With r2SCAN, we obtain for hexagonal Zr2RuGa3 (space group P6_3/mmc) an interband part of Im ε(ω) at a photon energy of 3 eV of 17 and an interband part of Im ε(ω) at a photon energy of 5 eV of 12.